DFT results

Within r²SCAN + T-matrix and Boltzmann transport, a H atom occupying a C lattice site (H_{C}) in 3C-SiC (neutral, off-center H, 1 unpaired electron, defect concentration 1×10²⁰ cm⁻³) (remark: this method missed its lab check; leaves out scattering by the defect's spin or reorientation; may not be converged in the phonon mesh) is found to have a LTC at 300 K with the defect modelled solely by its mass difference ΔM of 480 W/mK and a κL (300 K, defect IFC perturbation only) of 182 W/mK.